DFT results

Within HSE, the (100) surface of Pd5Au2Sb (I4/mmm) (4.1 Å film) (remark: doubtful) is found to have a DOS within ~0.2 eV of EF of 0.374 states/eV per atom.